Y-site Zr (ZrY) in YSeH in P-6m2 (1 in every 8, with +0.5% equibiaxial strain parallel to (0001) in the ordered crystal's frame) was studied in PBE (remark: doubtful), where its substitution energy equals 2.22 eV.

Within PBEsol, Nb-site Ta (TaNb) in Al5CuNbTi in P4/mmm (1 of 4 replaced) is found to have a substitution energy of 0.33 eV.

Within SevenNet-0+D3(BJ) (machine-learned potential), Se-site Br (BrSe) (next to 3 W) in MoWSe2S2 in P3m1 (1 of 8 replaced) is found to have a substitution energy of 0.49 eV.

As substituting for Se in MoSeTe in P-6m2 (1 in 8) was studied in LDA, where its substitution energy equals 1.14 eV.

Within LDA, Te-site S (STe) (site 5 of 7) in GeBi2Sb2Te7 in P3m1 (1 of 21 replaced) (remark: doubtful: it includes the strain energy of another functional's geometry) is found to have a substitution energy of -0.26 eV.

Within vdW-DF2, F substituting for O in NiO in Fm-3m (1 in 16) (remark: doubtful: it includes the strain energy of another functional's geometry) is found to have a substitution energy of -3.44 eV.

W-site Ta (TaW) in Mo3WC4 in Imm2 (1 of 4 replaced) was studied in PET-MAD-S 1.6 (machine-learned potential), where its substitution energy equals -0.48 eV.

Nb-site Bi (BiNb) in NbTa2N3 in P-62m (1 of 6 replaced) was studied in PBEsol, where its substitution energy equals 7.36 eV.

Within r2SCAN+rVV10, Sn substituting for In in InAlAsSb in P3m1 (1 in 9) (remark: doubtful: it includes the strain energy of another functional's geometry) is found to have a substitution energy of 1.04 eV.

Within PET-OMat-S (machine-learned potential), I-site Br (BrI) in B2 potassium iodide (1 of 16 replaced) is found to have a substitution energy of -0.47 eV.

Within MACE-MPA-0+D3(BJ) (machine-learned potential), Al-site Zn (ZnAl) (site 2 of 2) in Al2GaInN4 in I-4 (1 of 8 replaced) is found to have a substitution energy of 3.49 eV.

Within r2SCAN+D3(BJ), In-site Ge (GeIn) (next to 3 P and 1 Sb) in In4P2AsSb in R3m (1 of 16 replaced) (remark: doubtful: it includes the strain energy of another functional's geometry) is found to have a substitution energy of 1.55 eV.